Computed values

An O atom (neighbours Ga at 1.83 Å (which has 4 O), Ga at 1.92 Å (4 O), In at 2.28 Å (4 O); 2.8 Å from the defect) at an O vacancy (charge 0; the missing O was bonded to 2 In and 2 Ga; nearest metals In at 1.6 Å, Ga at 2.0 Å, Ga at 2.4 Å, In at 2.6 Å and Zn at 2.9 Å) in InGaZnO₄ in the amorphous phase was studied in r²SCAN ΔSCF (remark: not checked against measurements; a learned potential made the glass), where its ΔE_B(O 1s) with respect to the pristine-film O average equals -0.72 eV.